Computed values

Within scalar-relativistic r²SCAN, the Kr + Cs system (two neutral atoms in free space) (most stable electronic state found) is found to have a highest occupied orbital energy (1.3 Å apart) of -2.66 eV, a highest occupied orbital energy (1.4 Å apart) of -2.73 eV, a highest occupied orbital energy (1.5 Å apart) of -2.23 eV, a highest occupied orbital energy (1.6 Å apart) of -2.54 eV, a highest occupied orbital energy (1.8 Å apart) of -2.44 eV and a highest occupied orbital energy (2 Å apart) of -2.29 eV.

an isolated pair of neutral He and Pd atoms (lowest electronic state found) was studied in scalar-relativistic r²SCAN, where its highest occupied orbital energy (0.7 Å apart) equals -5.87 eV, its highest occupied orbital energy (0.8 Å apart) equals -5.80 eV, its highest occupied orbital energy (0.9 Å apart) equals -5.67 eV, its highest occupied orbital energy (1 Å apart) equals -5.51 eV, its highest occupied orbital energy (1.1 Å apart) equals -5.32 eV and its highest occupied orbital energy (1.2 Å apart) equals -5.13 eV.

Within scalar-relativistic r²SCAN, the Be + Cl system (two neutral atoms in free space) (most stable electronic state found) is found to have a highest occupied orbital energy (0.3 Å apart) of -2.44 eV, a highest occupied orbital energy (0.35 Å apart) of -1.28 eV, a highest occupied orbital energy (0.4 Å apart) of -1.42 eV, a highest occupied orbital energy (0.45 Å apart) of -1.52 eV, a highest occupied orbital energy (0.5 Å apart) of -1.59 eV and a highest occupied orbital energy (0.6 Å apart) of -1.62 eV.

Within scalar-relativistic r²SCAN, the Ca + Lu system (two neutral atoms in free space) (most stable electronic state found) is found to have a highest occupied orbital energy (0.3 Å apart) of -4.80 eV, a highest occupied orbital energy (0.35 Å apart) of -4.54 eV, a highest occupied orbital energy (0.4 Å apart) of -4.31 eV, a highest occupied orbital energy (0.45 Å apart) of -4.05 eV, a highest occupied orbital energy (0.5 Å apart) of -3.98 eV and a highest occupied orbital energy (0.6 Å apart) of -4.22 eV.